InGaZnO4 [P2/m], Li on Zn's site next to a vacancy of O, with its cations ordered, on the O site with 3 In + 1 Zn neighbours at a mean 2.12 Å, net spin 0 μB at charge +1 and 1 μB at charge 0, in a metastable form at charge +1
functional: HSE
remark: one charge is never the lowest (negative U)
(0/+) donor level above the valence band: 2.87 eV
(0/+) donor level below the conduction band: 0.15 eV

In-substitutional As in freestanding ML InSe
functional: r²SCAN+rVV10 + spin-orbit coupling
remark: such values missed their lab check
(-/0) acceptor level above the valence band: 2.04 eV
(-/0) acceptor level below the conduction band: 0.01 eV
(0/-1) transition level referenced to vacuum: -4.20 eV
(2-/-) double acceptor level above the valence band: 2.52 eV
(2-/-) double acceptor level below the conduction band: -0.47 eV
(-1/-2) transition level referenced to vacuum: -3.72 eV

4H-SiC, Au_Si center, at the h site of Si, total magnetic moment 2 μ_B for q = +1 and 3 μ_B for q = 0
functional: HSE
(0/+) donor level above the valence band: 0.49 eV
(0/+) donor level below the conduction band: 2.65 eV

free-standing 2H-WS2 monolayer with C replacing one S atom and a neighbouring S atom missing from the same plane
functional: HSE
remark: such values missed their lab check
(0/+) donor level above the valence band: -0.21 eV
(0/+) donor level below the conduction band: 2.58 eV
(+1/0) transition level referenced to vacuum: -6.33 eV
(-/0) acceptor level above the valence band: 1.29 eV
(-/0) acceptor level below the conduction band: 1.07 eV
(0/-1) transition level referenced to vacuum: -4.83 eV

zinc blende Ge₀.₅Si₀.₅ [F-43m, No. 216], Ce on the Ge site
functional: DD-RSH-CAM
remark: less sure for a partly filled d or f shell; not converged with the cell's size; not checked against measurements
(-/+) transition level above the valence band: 0.45 eV
(-/+) transition level below the conduction band: 0.56 eV

monoclinic HfO2 [No. 14], Mo_i center, spin state with total moment 2 μB for defect charge +2 and 1 μB for defect charge +1, metastable form of the defect at charge +1
functional: HSE
(+/2+) double donor level above the valence band: 3.56 eV
(+/2+) double donor level below the conduction band: 2.16 eV

O adatom on freestanding monolayer 1T-SnS2
functional: r²SCAN+rVV10 + spin-orbit coupling
remark: the same atoms are lower as another defect; such values missed their lab check
(0/2+) transition level above the valence band: -0.02 eV
(0/2+) transition level below the conduction band: 1.98 eV
(+2/0) transition level referenced to vacuum: -7.13 eV

α-GeTe, C_i center
functional: r²SCAN+rVV10 with HSE06 band edges + a hydrogenic model with r²SCAN's band mass
remark: a lower state may be missing; spin-orbit coupling matters here, and is left out; this method missed its lab check
(-/0) acceptor level above the valence band: 0.00 eV
(-/0) acceptor level below the conduction band: 0.72 eV
(2-/-) double acceptor level above the valence band: 0.00 eV
(2-/-) double acceptor level below the conduction band: 0.72 eV

LiNbO3-type TaLiO3, P_i center
functional: HSE
remark: a lower state may be missing; the host's gap is unsure; this method missed its lab check
(-/3+) transition level above the valence band: 4.32 eV
(-/3+) transition level below the conduction band: 1.17 eV
(3-/-) transition level above the valence band: 4.71 eV
(3-/-) transition level below the conduction band: 0.77 eV

ZrHfO4 [No. 4], W_Hf center, chemically ordered alloy
functional: r²SCAN with HSE06 band edges
remark: spin-orbit coupling matters here, and is left out; less sure for a partly filled d or f shell; a charge may not be stable; the host's gap may be too narrow
(4-/3-) transition level above the valence band: 5.00 eV
(4-/3-) transition level below the conduction band: 0.70 eV

wurtzite ZnO, Va_Zn center, N↑ − N↓ equivalent to 2 μB at q = 0 and 1 μB at q = -1
functional: r²SCAN
remark: this method missed its lab check
(-/0) acceptor level above the valence band: 0.20 eV
(-/0) acceptor level below the conduction band: 1.06 eV

zincblende GaAs [No. 216], (Va_As–C_As) defect complex, minimum-energy configuration at every charge state
functional: r²SCAN
remark: the pair may not be bound
(2-/0) transition level above the valence band: 0.88 eV
∂(ε(0/-2) − E_VBM)/∂P: -43 meV/GPa
pressure coefficient of EC − ε(0/-2): 153 meV/GPa

tetragonal rutile SnO2, Ru_Sn center
functional: DD-RSH-CAM
remark: less sure for a partly filled d or f shell; the host's gap may be too wide
(+/2+) double donor level above the valence band: 0.88 eV
(+/2+) double donor level below the conduction band: 3.26 eV
(0/+) donor level above the valence band: 2.14 eV
(0/+) donor level below the conduction band: 2.00 eV
(-/0) acceptor level above the valence band: 3.88 eV
(-/0) acceptor level below the conduction band: 0.26 eV

rhombohedral Bi2Te3, Cr_Bi center
functional: HSE
remark: spin-orbit coupling matters here, and is left out; less sure for a partly filled d or f shell; this method missed its lab check
(-/0) acceptor level above the valence band: 0.56 eV
(-/0) acceptor level below the conduction band: 0.27 eV

BN [No. 216], Va_N center, minimum-energy configuration at every charge state
functional: HSE
remark: not checked against measurements
(0/+) donor level above the valence band: 4.64 eV
∂(ε(+1/0) − E_VBM)/∂P: -3 meV/GPa
pressure coefficient of EC − ε(+1/0): 6 meV/GPa

single interstitial Mg atom in a-Al2O3, cell average, taking the minimum-energy configuration from each cell
functional: r²SCAN
remark: not checked against measurements; a learned potential made the glass; charge or spin leaves the guest in some cells; a charge between them is left out, as it didn't stay on the guest
(0/2+) transition level above the valence band: 3.53 eV